Simulation summary

According to DFT (r2SCAN), a Ga atom (bonded to 4 O; 3.78 Å from the defect) at an O vacancy holding one H (charge -1; as H on metal; the missing O was bonded to 2 Ga and 1 Zn; nearest metals Ga at 1.7 Å, Ga at 1.8 Å, Zn at 3.1 Å, Zn at 3.3 Å and In at 3.4 Å) in InGaZnO4 in a low-density amorphous state at 5.24 g/cm³ (remark: such values missed their lab check; a learned potential made the glass; metals trap two of the electrons, and in HSE06 such forms are almost never as stable as charge +1) has a C_Q(⁷¹Ga) of -13.8 MHz and a quadrupolar asymmetry of 0.33.